- Ga on W's site in free-standing monolayer 2H-WS2: r²SCAN+rVV10 (remark: a lower bound, as the guest's own compounds aren't counted; not checked against measurements) formation energy when neutral (W-rich, with Ga from solid Ga) 4.61 eV, formation energy when neutral (S-rich, with Ga from solid Ga) 2.06 eV